r2SCAN+rVV10 predicts that CsPbScCl6 (P312) has an electron density of states mass of 33 m_e, an effective density of conduction states at 300 K of 4.7e+21 per cm³, a distance to the next conduction band of 0.00 eV, a hole mass of 15 m_e, a hole density of states mass of 12 m_e and an effective density of valence states at 300 K of 9.9e+20 per cm³.
r2SCAN+rVV10 gives Rb2Li2NpTe4 (C2/m) an electron density of states mass of 8.6 m_e, an effective density of conduction states at 300 K of 6.4e+20 per cm³, a distance to the next conduction band of its spin of 0.01 eV, a hole mass of 1.5 m_e, a hole density of states mass of 2.5 m_e and an effective density of valence states at 300 K of 9.7e+19 per cm³.